Simulation summary

When trigonal ordered Sn0.25Si0.25Ge0.5 (P3m1, no. 156) (pressurized to 1.5 GPa) is calculated with WC, the D(E) averaged from about 0.2 eV below to about 0.2 eV above EF is 0.104 states/eV per atom.
When tetragonal Zr2AgAl (P4/mmm, no. 123) is calculated with PET-OMAD-S (machine-learned potential), the elastic constant C44 is 69.66 GPa, the Poisson's ratio νH in the Hill approximation is 0.305, the longitudinal acoustic velocity (polycrystalline average) is 4.810 km s⁻¹, the speed of sound (shear waves, polycrystal) is 2.547 km s⁻¹ and the θD from the mean sound velocity is 318.5 K.